Calculated properties

Task: estimate the Stillinger-Weber (force field) result for ordered Cd0.25Zn0.75Te [P-43m].
Answer: K0 54 GPa

Task: estimate the DFT (LDA) result for Fe4C [Pm-3m] (in the unit cell of Fe4N) (remark: doubtful).
Answer: DOS near EF (about ±0.2 eV) 1.405 states/eV per atom and electron spin polarization in an energy window around EF 59.16 %

Q: What does MACE-MPA-0 (machine-learned potential) give for SrIn2P2 [P63/mmc] (uniaxial strain ε = +1.5% along [0001])?
A: The strain energy per atom is 1.505 meV per atom and the axial stress under uniaxial loading (tensile positive) is 1.201 GPa.

Q: What does PBE+D4 give for NaCuH2O2 [C2]?
A: The CBM effective mass is 1.06 mₑ.

Q: What does DFT (PBE) give for PbSi2S [Cm] (P = 1.5 GPa)?
A: The calculated electronic band gap is 0.00 eV.

Task: estimate the DFT (LDA) result for PtS2 [P63mc].
Answer: K0 64 GPa

Task: estimate the DFT (PBEsol) result for a 2D form of GeBi2Te4 (isotropic in-plane strain of +1%) (remark: without LO-TO splitting).
Answer: maximum zone-center phonon frequency (no LO-TO splitting) 176 1/cm

Q: What does MACE-MPA-0 (machine-learned potential) give for Cr2WMoN4 [P3m1]?
A: The atomic volume is 9.3 Å^3/atom.

Task: estimate the MS2 result for SnHf2SiO8 [P2].
Answer: atomic volume 10.8 Å^3/atom

Task: estimate the PET-OMat-S (machine-learned potential) result for CoCu5Sn6 [P-3m1] (uniaxial strain ε = +2% along [1-100]).
Answer: strain energy per atom 1.389 meV per atom and axial stress under uniaxial loading (tensile positive) 1.095 GPa

Task: estimate the DFT (PBEsol) result for In2GaAlS6 [Cm] (+2% equibiaxial strain in (010)).
Answer: lattice parameter a 13.29 Å, cell length b 3.636 Å, unit-cell parameter c 10.20 Å, ρ 3.821 g/cm3, mean nearest-neighbour distance 2.403 Å and distance from indium to the closest atom in its first coordination shell 2.486 Å

Q: What does MEAM (force field) give for Ni3Pd [Cmmm] (P = 8 GPa)?
A: The atomic volume is 11.7 Å^3/atom.